V2NbCo3 in P4/mmm by DFT (PBEsol) => ΔH_f -0.13 eV per atom
Au3PTe2S2 in Pc by DFT (r2SCAN) (remark: doubtful: it includes the strain energy of another functional's geometry) => ΔH_f -0.04 eV per atom
GeP2 in Pa-3 by hybrid DFT (HSE06) (remark: doubtful: it includes the strain energy of another functional's geometry) => ΔH_f 0.10 eV per atom
hexagonal triuranium octoxide, started as P-62m by DFT (PBEsol) => ΔH_f -3.15 eV per atom [lab value: U3O8 (Amm2): formation enthalpy = -3535 kJ/mol (298 K)]
Sc2Hf3N4 in P-3m1 by DFT (r2SCAN) => ΔH_f -1.90 eV per atom
Hg3Bi3Te5Se in Cm by DFT (r2SCAN) => ΔH_f -0.17 eV per atom
Ga4As3Sb in R3m by DFT (r2SCAN) => ΔH_f -0.37 eV per atom
NaLiRaSnSe4 in I-4 by DFT (r2SCAN) => ΔH_f -1.34 eV per atom
Ge6SSe2Te3 in C2/m by DFT (PBEsol) => ΔH_f -0.15 eV per atom
ZrTi2Pt2NiGe3 in P1, P1 order with 50% unlike pairs by DFT (r2SCAN) => ΔH_f -0.92 eV per atom
W3MoMn8 in P3m1 by DFT (r2SCAN) => ΔH_f 0.22 eV per atom
Pd2Ge in P6_3/mmc by AM05 => ΔH_f -0.45 eV per atom
CdHg2Zn3Se6 in Pmm2 by hybrid DFT (HSE06) => ΔH_f -0.65 eV per atom
Ga4As3N in Pm-3m by RPA@r²SCAN => ΔH_f 0.30 eV per atom
Nb2MoCrN4 in P-6m2 by DFT (PBEsol) => ΔH_f -0.87 eV per atom
C8H24Cl2CuN4O8 in P-1 by r²SCAN+D3(BJ) => ΔH_f -0.23 eV per atom
TiCo2NiAl2 in Amm2 by PET-OMat-S (machine-learned potential) => ΔH_f -0.56 eV per atom
MgBeCd4S6 in Cm by DFT (r2SCAN) => ΔH_f -0.99 eV per atom
Si4H11NO2Te in Pmn21 by MACE-MPA-0+D3(BJ) (machine-learned potential) (remark: doubtful: it relaxed to a cell whose proportions differ from the given one's by over 8%) => ΔH_f -0.16 eV per atom
TiPdS2 in P-6m2 by RPA@r²SCAN => ΔH_f -1.02 eV per atom
ScBiO4 in Cmmm by MACE-MPA-0 (machine-learned potential) => ΔH_f -2.11 eV per atom
Ca6SbP5 in P31m by DFT (PBEsol) => ΔH_f -1.04 eV per atom
Au3In4Sn in P4mm by rSCAN (remark: doubtful: it includes the strain energy of another functional's geometry) => ΔH_f -0.06 eV per atom
CaNi3SiGe3O12 in R-3 by DFT (PBEsol) (remark: doubtful: the cell isn't fully relaxed) => ΔH_f -1.65 eV per atom
Ag6AlGa3 in Cm by PET-OMAD-S (machine-learned potential) => ΔH_f -0.03 eV per atom
Bi2S2Se in Immm by DFT (PBEsol) => ΔH_f -0.32 eV per atom
PbSnSTe in P2/m by AM05 (remark: doubtful: it includes the strain energy of another functional's geometry) => ΔH_f -0.43 eV per atom
Pt2NiAl3 in P4/mmm by DFT (LDA) => ΔH_f -0.85 eV per atom
TaCu2 in Fmmm by mBEEF (remark: doubtful: it includes the strain energy of another functional's geometry) => ΔH_f 0.10 eV per atom
Pd2Pt2Al in I4/mmm by DFT (PBEsol) => ΔH_f -0.45 eV per atom
copper stannate (CuSnO3) in R-3 by DFT (r2SCAN) => ΔH_f -1.28 eV per atom
Al5N3As2 in C2 by DFT (r2SCAN) => ΔH_f -0.94 eV per atom